## dissociation of adsorbed N₂H₄ into adsorbed NH₂NH and H on PF₃-precovered Rh(111) (3.0 PF₃ per nm²), in-plane cell area 1.01 nm²
harmonic transition-state theory on optB88-vdW//rev-vdW-DF2 results
remark: the same calculation in rev-vdW-DF2 missed its lab check on clean surfaces' barriers
200 °C forward rate constant, log10(k/s⁻¹): 4.4
300 °C forward rate constant, log10(k/s⁻¹): 5.9
400 °C forward rate constant, log10(k/s⁻¹): 6.9
common logarithm of the rate constant of the back reaction in s⁻¹ per site, at 300 °C and unit coverages: 3.5

## Al(CH₃)₂–Cl bond-breaking step Al(CH₃)₂Cl* → Al(CH₃)₂* + Cl* on Al-terminated RuAl(100) with 2.5 acac nm⁻² preadsorbed, 1.61 nm² cell, acac: acetylacetonate
harmonic transition-state theory on optB88-vdW//rev-vdW-DF2 results
remark: the same calculation in rev-vdW-DF2 missed its lab check on clean surfaces' barriers; the saddle has no imaginary mode on a rigid slab; may be too fast, as any rise to the separated fragments isn't counted
200 °C forward rate constant, log10(k/s⁻¹): -0.5
300 °C forward rate constant, log10(k/s⁻¹): 1.7
400 °C forward rate constant, log10(k/s⁻¹): 3.2

## AlClF_ads → AlCl_ads + F_ads on aluminum-terminated NiAl(100)
harmonic transition-state theory on RPBE//rev-vdW-DF2 results
200 °C forward rate constant, log10(k/s⁻¹): 9.3
300 °C forward rate constant, log10(k/s⁻¹): 10.0
400 °C forward rate constant, log10(k/s⁻¹): 10.4
common logarithm of the rate constant of the back reaction in s⁻¹ per site, at 300 °C and unit coverages: 4.7

## the reaction Ir(MeCp)(cod)* → Ir(cyclo[CCH2CH2CHCHCH2CH2CH])(MeCp)* + H* on Ir(111) precovered with 5.0 O per nm², 1.61 nm² cell, cod: 1,5-cyclooctadiene
harmonic transition-state theory on RPBE//rev-vdW-DF2 results
remark: the reactant is unbound in this method, so this means little
200 °C forward rate constant, log10(k/s⁻¹): 0.5
300 °C forward rate constant, log10(k/s⁻¹): 2.7
400 °C forward rate constant, log10(k/s⁻¹): 4.3

## reaction MoH(EtCp)* → MoH* + (EtCp)* on Mo(110)
harmonic transition-state theory on optB88-vdW//rev-vdW-DF2 results
remark: the same calculation in rev-vdW-DF2 missed its lab check on barriers; an adsorbate's ring lies on the surface, and has nearly left its metal; the saddle has no imaginary mode on a rigid slab
200 °C forward rate constant, log10(k/s⁻¹): 8.1
300 °C forward rate constant, log10(k/s⁻¹): 9.0
400 °C forward rate constant, log10(k/s⁻¹): 9.6

## reaction Ru(C2H5)Cp(CO)2* + H* → Ru(C2H5)(CO)2* + CpH* on Ru(10-15) precovered with 11.8 H per nm², in-plane cell area 1.69 nm²
harmonic transition-state theory on optB88-vdW//rev-vdW-DF2 results
remark: the same calculation in rev-vdW-DF2 missed its lab check on clean surfaces' barriers; only an estimate, as no saddle converged; may be too fast, as any rise to the separated fragments isn't counted
log10 of the forward rate constant in s⁻¹ at 200 °C, per site at unit coverages: -12.0
log10 of the forward rate constant in s⁻¹ at 300 °C, per site at unit coverages: -7.4
log10 of the forward rate constant in s⁻¹ at 400 °C, per site at unit coverages: -4.1

## the reaction SiH3N(CH3)2* → SiH2N(CH3)2* + H* on Si-terminated TaSi2(10-12) precovered with 6.5 I per nm², 1.53 nm² cell
harmonic transition-state theory on r²SCAN+rVV10//rev-vdW-DF2 results
remark: the same calculation in rev-vdW-DF2 missed its lab check on clean surfaces' barriers; the surface itself rearranges; an adsorbed state may be short-lived; it may split as it lands; the search may have missed a lower arrangement of the layer; may be too fast, as any rise to the separated fragments isn't counted
200 °C forward rate constant, log10(k/s⁻¹): -10.9
300 °C forward rate constant, log10(k/s⁻¹): -7.4
400 °C forward rate constant, log10(k/s⁻¹): -4.9

## CHNH* → CNH* + H* on D0₂₃-ZrAl₃(110), Al-terminated
harmonic transition-state theory on r²SCAN+rVV10//rev-vdW-DF2 results
remark: the same calculation in rev-vdW-DF2 missed its lab check on barriers; a much lower path may exist
200 °C forward rate constant, log10(k/s⁻¹): -0.9
300 °C forward rate constant, log10(k/s⁻¹): 1.6
400 °C forward rate constant, log10(k/s⁻¹): 3.4
common logarithm of the rate constant of the back reaction in s⁻¹ per site, at 300 °C and unit coverages: 7.7

## the reaction SiBrCl2* → SiBrCl* + Cl* on Sc/Si-terminated ScSi(010) (axes c < a < b)
harmonic transition-state theory on rev-vdW-DF2 results
remark: this method missed its lab check on barriers; the barrier may be too low, as DFT didn't follow the whole path
200 °C forward rate constant, log10(k/s⁻¹): 11.6
300 °C forward rate constant, log10(k/s⁻¹): 11.8
400 °C forward rate constant, log10(k/s⁻¹): 11.9
common logarithm of the rate constant of the back reaction in s⁻¹ per site, at 300 °C and unit coverages: 0.9

## dissociation of adsorbed SiHCl₃ into SiCl₃* and H* on Si-terminated NbSi₂(101̄2) bearing 3.9 CH₃O per nm², in-plane cell area 1.53 nm²
harmonic transition-state theory on r²SCAN+rVV10//rev-vdW-DF2 results
remark: the same calculation in rev-vdW-DF2 missed its lab check on clean surfaces' barriers; it may split as it lands; the saddle is mainly another motion than the bond's breaking; may be too fast, as any rise to the separated fragments isn't counted
200 °C forward rate constant, log10(k/s⁻¹): 8.8
300 °C forward rate constant, log10(k/s⁻¹): 9.3
400 °C forward rate constant, log10(k/s⁻¹): 9.6

## reaction Ti(N(CH3)2)3(Cp)* → Ti(cyclo[CCHCHCHCH])(N(CH3)2)3* + H* on Si-terminated C54-TiSi2(111) precovered with 13.2 H per nm², in-plane cell area 1.82 nm²
harmonic transition-state theory on RPBE//rev-vdW-DF2 results
remark: the surface itself rearranges; the layer rearranges into a lower form than its reference; the layer has a lower arrangement that the search missed; counts from the reactant's rearranged layer; the top may be too high, as its layer is in a higher form than the reactant's; the search may have missed a lower arrangement of the layer; may include a further rebuilding of the surface; may be too fast, as any rise to the separated fragments isn't counted; the reactant is unbound in this method, so this means little
200 °C forward rate constant, log10(k/s⁻¹): -15.5
300 °C forward rate constant, log10(k/s⁻¹): -11.1
400 °C forward rate constant, log10(k/s⁻¹): -8.0